* hexagonal ordered W0.5Mo0.5SeTe (space group P-6m2), +0.75% biaxial strain in the (0001) plane: PBE+D3(BJ) volume per atom 22 Å^3/atom
* monoclinic PtCo7Ge7Si (space group Cm): PET-OMat-S (machine-learned potential) volume per atom 14 Å^3/atom